Computed values

Cl-exchanged Si(110):H (one H per top Si atom) with 0.8 H per nm² converted to Cl, cell area 1.25 nm²
functional: r²SCAN+rVV10
number of broken back bonds in the cell: 0.0

clean Ge(100)-p(2×2) surface with asymmetric dimers, Ga atom (in C2H6Ga; bonded to 2 C, and to Ge of the surface) of reacted GaMe3 (split into C2H6Ga (on Ge) and CH3 (on Ge)), areal coverage of 0.78 per square nanometer
functional: HSE06 ΔSCF on r²SCAN+rVV10 geometries
remark: its lab check passed, but had no case like this; its calibration, in a metal, may not carry over; other products may be lower
core-level Ga 2p3/2 binding energy (from the vacuum level of the adsorbate-free surface, calibrated to one measured line): 1121.80 eV

β-Ga2O3 (space group C2/m), W on Ga's site, on the 4i site with 6 O neighbours at a mean 2.00 Å
functional: hybrid DFT (HSE06)
distance from the W atom to its nearest neighbour, O (charge 0): 2.07 Å
displacement of the W atom from the lattice site (charge 0): 0.05 Å

the gas-phase addition WOF4 + BH3 → WH(BH2O)F4
functional: CCSD(T)//ωB97X-D3(BJ)
remark: not checked against measurements
reaction enthalpy at 298 K: -3.2 kJ/mol

one Ag atom on free-standing graphene with a single C vacancy, at 4% biaxial tension, where it lands
functional: r²SCAN+rVV10
remark: this method missed its lab check
distance from the sheet's mid-plane: 1.35 Å

alpha-cristobalite SiO<sub>2</sub> (101) surface, single silanol coverage 4.9 /nm², reaction O-HfCl2(OH)* + H2O → O-HfCl(OH)2* + HCl (co-reactant's ligand exchange; following O-H* + HfCl4 → O-HfCl3* + HCl and then O-HfCl3* + H2O → O-HfCl2(OH)* + HCl; the grafted Hf is bonded to one O and one OH of the surface), surface supercell of 1.63 nm²
functional: transition-state theory on HSE06-D3(BJ)//r²SCAN+rVV10
remark: r2SCAN+rVV10 missed its lab check on barriers; the products lie above the transition state
log10 of the rate of crossing the barrier in s⁻¹ (from the gas at 1 Torr, per free site, 100 °C): 0.9
log10 of the rate of crossing the barrier in s⁻¹ (from the gas at 1 Torr, per free site, 200 °C): 1.3
log10 of the rate of crossing the barrier in s⁻¹ (from the gas at 1 Torr, per free site, 300 °C): 1.5
log10 of the rate of crossing the barrier in s⁻¹ (from the gas at 1 Torr, per free site, 400 °C): 1.8
log10 of the rate constant of crossing the barrier in s⁻¹ (from the adsorbed state, 100 °C): 1.3
log10 of the rate constant of crossing the barrier in s⁻¹ (from the adsorbed state, 200 °C): 4.0

amorphous Al2O3 with 7.2 OH per nm², Mo(CO)6 adsorbed on a full inhibitor layer of HCOOH (bound by HCOOH + OH* → CHO2* + H2O; 4.5 per nm²), 1.11 nm² cell
functional: transition-state theory on ωB97M-V//r²SCAN+rVV10
remark: not checked against measurements; one patch of a glass that a learned potential made; the slab has a lower form; with estimated vibrations
Arrhenius activation energy of molecular desorption (250 °C): 0.53 eV
log10 of the rate constant of molecular desorption in s⁻¹ (150 °C): 10.0
log10 of the rate constant of molecular desorption in s⁻¹ (250 °C): 11.3
log10 of the rate constant of molecular desorption in s⁻¹ (350 °C): 12.1

TaN (tantalum mononitride) (space group P-6m2, #187), Mo hopping between interstitial positions
functional: RPBE on r²SCAN geometries
remark: not checked against measurements; a lower, disordered structure isn't counted; a lower path may be missing
migration barrier (within the (001) plane): 2.26 eV
solution energy at the highest saddle (against bulk Mo): 14.89 eV

bare Co(0001), surface Co atom (bonded to 9 Co, and to W of the adsorbate; 0.1 Å above the adsorbate-free surface's top heavy atom) beside reacted W(CO)6 (split into C5O5W (on Co) and CO (on Co)), coverage 1.19 per nm²
functional: RPBE ΔSCF on r²SCAN+rVV10 geometries
remark: its lab check passed, but had no case like this; its calibration, in a metal, may not carry over; other products may be lower; about the mean of a spin-split line
core-level Co 2p3/2 binding energy (from the Fermi level, calibrated to one measured line): 778.12 eV

fluorinated wurtzite ZnO (10-10) surface with an F coverage of 11.9 nm⁻², ligand transfer F* + In(CH3)3 → CH3* + InF(CH3)2, which hands CH3 to a top Zn atom (originally bonded to 4 F and 1 O), cell area 1.34 nm²
functional: RPBE//r²SCAN+rVV10
remark: not checked against measurements; the surface is metastable, as it has a lower form
adsorption energy before reaction (negative if bound): 0.27 eV
reaction energy (from the separated reactants to the separated products): 0.36 eV
reaction energy (from the separated reactants to the adsorbed products, before desorption): -0.22 eV
desorption energy of the gaseous product: 0.59 eV
reaction energy (from the separated reactants to the separated products, in the surface's lowest form found): -0.07 eV

4H-carborundum, Ni interstitial, 4H polytype, charge +1, spin 1/2, about Cs symmetry, nucleus: Ni with 4 C at 1.90 to 2.07 Å and 6 Si at 2.22 to 2.37 Å, part of the defect and with the most spin
functional: hybrid DFT (HSE06)
remark: not checked against measurements
quadrupole coupling eQVzz/h of ⁶¹Ni: -52.8 MHz
field-gradient asymmetry η: 0.23

gaseous GeCl3(OSiH3)⁻, doublet, anion of: trichloro(siloxy)germane
functional: ωB97X-D3(BJ)
Hirshfeld charge on the Ge atom: 0.31 e
least positive Hirshfeld charge on one Cl atom: -0.34 e
most positive Hirshfeld charge on one Cl atom: -0.26 e
Hirshfeld charge on the siloxo ligand: -0.39 e
Hirshfeld spin population on the Ge atom: 0.44
lowest Hirshfeld spin population on one Cl atom: 0.09

As DB (neighbors: 2 Ga, 1 Al) near the Al<sub>2</sub>O<sub>3</sub>/GaAs(001) interface (As-terminated GaAs), depth 1.0 Å in GaAs from interface 2, between its lower As-terminated (001) face and Al<sub>2</sub>O<sub>3</sub>
functional: hybrid DFT (HSE06)
remark: one site in one model; this method failed its lab check on Si and SiC; includes rebonding
mass-weighted displacement ΔQ between the charge states (+1/-1): 16.2 amu^½ Å

MoOBr<sub>3</sub>(ads) on Mo(321)
functional: detailed balance with unit sticking on rev-vdW-DF2
remark: this method missed its lab check on binding energies; some starts fell apart, so it may be short-lived
log10 of the desorption rate constant in s⁻¹ (200 °C): -52.8
log10 of the desorption rate constant in s⁻¹ (300 °C): -40.3
log10 of the desorption rate constant in s⁻¹ (400 °C): -31.5

amorphous InGaZnO<sub>4</sub>, O atom (bonded to 1 In, 2 Ga and 1 Zn; 3.07 Å from the defect) at an O vacancy holding one H (charge +1; as H on metal; the missing O was bonded to 1 In, 2 Ga and 1 Zn; nearest metals Zn at 2.0 Å, Ga at 2.2 Å, In at 2.3 Å, Zn at 3.3 Å and Ga at 3.4 Å)
functional: HSE06 on r²SCAN geometries
remark: such values missed their lab check; a learned potential made the glass; includes a lasting rearrangement of the glass; the sign means little, as η is near 1
quadrupole coupling C_Q of ¹⁷O: 2.56 MHz

HfO<sub>2</sub>/SiO<sub>2</sub>/Si(001) stack with La doping in the dielectric, Si dangling bond (backed by two Si and one O) (charge -1; 0.2 Å into the Si from the Si/SiO2 interface at the channel's upper face; nearest its centre are Si at 0.0 Å, O at 1.7 Å and Si at 2.4 Å) in a stack
functional: PBEsol on HSE06 geometries
remark: atoms' shifts narrowly missed their lab check; one small model of the interface
initial-state Si 2p binding-energy shift caused by the defect (one atom 0.0 Å from the defect's centre): -1.08 eV
initial-state O 1s binding-energy shift caused by the defect (one atom 1.7 Å from the defect's centre): -0.72 eV
initial-state Si 2p binding-energy shift caused by the defect (mean over 2 atoms 2.4 Å from the defect's centre): -0.47 eV
initial-state Si 2p binding-energy shift caused by the defect (one atom 3.2 Å from the defect's centre): -0.38 eV
initial-state O 1s binding-energy shift caused by the defect (one atom 3.4 Å from the defect's centre): -0.10 eV
initial-state O 1s binding-energy shift caused by the defect (one atom 3.7 Å from the defect's centre, the lower in value of 2 sorts there): -0.21 eV

MgO in the rock-salt structure with Be occupying 1 of the 16 Mg sites in the cell, (001) film clamped to the lattice of NbN, space group Cm, pseudocubic axes a ≤ b, single domain at 0 K and fixed strain
functional: DFT (LDA)
remark: the same calculation in r2SCAN+rVV10 missed its lab check; r2SCAN+rVV10 misses the rise in permittivity seen in real (Be,Mg)O films
mean static permittivity: 15.1
static permittivity normal to the film: 7.81
static permittivity along a: 18.7
static permittivity along b: 18.7
static permittivity along c: 7.81

displacement of one H<sub>2</sub>O from aqueous [Ru(H<sub>2</sub>O)<sub>6</sub>]³⁺ by HPO<sub>4</sub>²⁻ to form [Ru(HPO<sub>4</sub>)(H<sub>2</sub>O)<sub>5</sub>]⁺, ligand, in any protonation state: phosphate
functional: LC-ωPBE-D3(BJ)/SMD//B3LYP-D4 with no outer waters
remark: the same calculation in ωB97M-V/SMD missed its lab check; the method's mean absolute error on like measurements is 8.8 log units
log10 of the binding constant at 25 °C: 26.4

HfB<sub>2</sub> (hafnium diboride) (space group P6/mmm, #191), Cu diffusion by exchange with a vacancy, Hf-site substitutional–vacancy pair, vacancy also on the Hf site
functional: PBEsol on r²SCAN geometries
remark: not checked against measurements; may not be converged with the cell's size
solute-vacancy binding energy (positive if they attract): -0.18 eV

the gas-phase dissociative ionization e⁻ + SiH(OMe)2 → SiH(OMe) + OCH3⁺ (rearranged) + 2 e⁻
functional: B2GP-PLYP-D3(BJ)//ωB97X-D3(BJ)
remark: not checked against measurements
thermochemical threshold energy at 0 K: 10.56 eV

amorphous In-Zn oxide (In:Zn = 2:1), Zn atom (neighbours O at 1.92, 1.99 and 2.07 Å; H at 1.61 Å; nearest metal Zn at 2.74 Å; 1.61 Å from the defect) at interstitial H (charge -1; as H on metal; nearest metals Zn at 1.6 Å, Zn at 1.7 Å, In at 3.0 Å, Zn at 3.3 Å and In at 3.4 Å)
functional: DFT (r2SCAN)
remark: not checked against measurements; a learned potential made the glass; usually not the lowest form at this charge; without the cell's charged background, about 0.2 eV higher per unit of positive charge; with the core hole its sign may differ
initial-state Zn 1s binding-energy shift (relative to its element's mean in the defect-free film): 0.53 eV
initial-state Zn 1s binding-energy shift (relative to the same atom without the defect): 0.61 eV

amorphous TiO2 with 4.1 OH per nm², reaction Ru(tmm)(CO)3 → Ru(tmm)(CO)2* + CO (Ru(tmm)(CO)3 = tricarbonyl(trimethylenemethane)ruthenium) at a full inhibitor layer of trimethoxy(propyl)silane (bound by Si(nPr)(OMe)3 + H* → SiC5H13O2* + CH4O; 2.0 per nm²), less one molecule per cell,, 1.46 nm² cell
functional: r²SCAN+rVV10
remark: an unconfirmed saddle; one patch of a glass that a learned potential made
Bader charge of the reacting O atom at the transition state: -1.17 e
Bader charge of the reacting Ru atom at the transition state: 0.88 e
Bader charge of the reacting C atom at the transition state: 1.17 e

hydroxylated monoclinic HfO<sub>2</sub>(-111) with terminal and bridging OH densities of 2.3 and 2.3 nm⁻² respectively, band of the rock of CH3 bonded to Si (mixed with the antisymmetric Si-C stretch of CH3 bonded to Si; the 3rd highest in wavenumber of 3 such; 3 modes per cell) at the reacting site after the step O-H* + SiMe3Cl → O-SiMe3* + HCl, simulation cell of 1.3 nm²
functional: r²SCAN+rVV10
remark: such values missed their lab check in r2SCAN+rVV10; the product may have lower forms
harmonic wavenumber of the band's lowest mode: 671 cm-1
harmonic wavenumber of the band's highest mode: 691 cm-1

amorphous InZnO_x (In/Zn = 1/5), In atom (bonded to 5 O; to 6 O without the defect; 2.51 Å from the defect) (the lower in shift of 2 such) at an O vacancy (charge +2; the missing O was bonded to 3 In and 2 Zn; nearest metals In at 2.5 Å, In at 2.5 Å, Zn at 2.5 Å, In at 2.6 Å and Zn at 2.7 Å)
functional: DFT (r2SCAN)
remark: not checked against measurements; a learned potential made the glass; without the cell's charged background, about 0.2 eV higher per unit of positive charge; with the core hole its sign may differ
initial-state In 1s binding-energy shift (relative to its element's mean in the defect-free film): -0.02 eV
initial-state In 1s binding-energy shift (relative to the same atom without the defect): 0.39 eV